First-principles data

An In atom (neighbours O at 2.00, 2.01, 2.11, 2.35 and 2.58 Å; nearest metal In at 3.36 Å; 4.61 Å from the defect) at an O vacancy (charge +1; the missing O was bonded to 3 Ga; nearest metals Ga at 1.9 Å, Ga at 1.9 Å, Ga at 2.2 Å, Ga at 2.9 Å and Zn at 3.4 Å) in melt-quenched amorphous InGaZnO₄ (quench rate 3 K/ps) was studied in LAK on r²SCAN geometries (remark: not checked against measurements; a learned potential made the glass; the isotropic part lacks core polarization; this form is never the stable one in HSE06), where its ¹¹⁵In isotropic hyperfine coupling constant equals -20.7 MHz, its principal hyperfine parameter Aii of ¹¹⁵In (smallest in magnitude) equals -19.9 MHz, its A_mid(¹¹⁵In) (hyperfine principal value of intermediate magnitude) equals -20.8 MHz and its largest-magnitude eigenvalue of the In-115 hyperfine matrix equals -21.3 MHz.